Simulation summary

formula, symmetry, case, functional, remark, principal ¹³C hyperfine value (smallest in size) [MHz], principal ¹³C hyperfine value (middle in size) [MHz], principal ¹³C hyperfine value (largest in size) [MHz], core-polarization part of the isotropic ¹³C hyperfine coupling [MHz]
4H-SiC, -, "molybdenum at an interstitial site, 4H polytype, charge +3, spin 3/2, about C3v symmetry, nucleus: C with 4 Si at 1.76 to 1.89 Å, 4.02 Å from the atom with the most spin, mean of 3 alike", HSE, the ground state is unsure, 2.27, 2.51, 5.42, -0.95
C, Fd-3m, "O on C's site next to Sn on C's site, charge +1, spin 1/2, about Cs symmetry, nucleus: C with 4 C at 1.53 to 1.54 Å, 3.7 Å from the atom with the most spin, mean of 2 alike", HSE, -, 9.34, 9.51, 14.2, -1.08